Calculated properties

Calculations on a boron atom occupying a nitrogen lattice site (next to 6 Ti) in TiZrCN in R3m, no. 160 (12.5% B doping) with r2SCAN yield a density of states within about 0.4 eV of the Fermi energy of 0.274 states/eV per atom. Calculations on a chlorine atom occupying a nitrogen lattice site in WC-type niobium nitride (1-in-18 replacement) with LAK (remark: doubtful: it includes the strain energy of another functional's geometry) yield a ΔE_sub of 4.73 eV. With PBE0@PBE, we obtain for a neutral oxygen vacancy (next to 2 Ge and 1 Sn) in ordered Sn₀.₅Ge₀.₅O₂ in Cmmm, no. 65 (cell size N_atoms = 24) a calculated widest gap in the density of states around EF of 3.365 eV and a calculated HOMO-LUMO gap of 3.365 eV. Calculations on the (11-20) surface of BaAu2 in P6/mmm (7.2 Å film) with PBEsol (remark: doubtful) yield a density of states within about 0.2 eV of the Fermi energy of 0.256 states/eV per atom.